First-principles data

Q: What does r2SCAN+SOC give for the (110) face of Hf4VN4 (I4/m, #87) (4.9 Å thick film) (remark: doubtful: it includes the strain energy of another functional's geometry)?
A: The surface energy γ is 2.88 J/m^2.